{"formula": "Hf3P2Sc", "sg": "#115", "xc": "GAM", "E_f [eV/atom]": -0.58}